{"formula": "gaseous FNO2", "case": "name: nitryl fluoride", "xc": "ωB97M-V//ωB97X-D3(BJ)", "F 2p character of the excess-electron orbital in the highly stretched anion [%]": 56, "O 2p character of the excess-electron orbital in the highly stretched anion [%]": 20, "N 2p character of the excess-electron orbital in the highly stretched anion [%]": 13, "N 2s character of the excess-electron orbital in the highly stretched anion [%]": 8, "root-mean-square radius of the extra electron's orbital in the much stretched anion [Å]": 1.5}